BiMnInTe4 (P3m1) was studied in r2SCAN+rVV10, where its calculated density equals 6.32 g/cc and its cohesive energy equals 3.06 eV/atom.

Within r2SCAN meta-GGA, TiMn (Pm-3m) (remark: the magnetic order is undecided) is found to have a net magnetization of 0.5 Bohr magnetons per atom.

Within r2SCAN+rVV10, NiSb2Te5 (P-1) is found to have an average volume per atom of 30 A^3/atom.

CdI2-type HfTe2 was studied in r2SCAN+D4, where its formation energy from the elements equals -1.0 eV/atom.

Within r2SCAN meta-GGA, HgIn2GeAs4 (Pmn21) is found to have a calculated density of 6.18 g/cc, a formation energy ΔE_cp relative to the most competing phases of 38 meV atom⁻¹, a cohesive energy of 2.76 eV/atom and a DOS(E_F) of 0.00 per eV per atom.

W4H3 (I-43d) was studied in r2SCAN meta-GGA, where its formation energy from the elements equals 0.4 eV/atom.

Within the RPA on formation and cohesion (on r2SCAN's orbitals), MgB2O4 (C2/c) is found to have a RPA formation energy of -2.79 eV/atom and a RPA atomization energy per atom of 5.99 eV/atom.

MgGa2TiO6 (P63mc) was studied in r2SCAN meta-GGA, where its formation energy from the elements equals -2.7 eV/atom.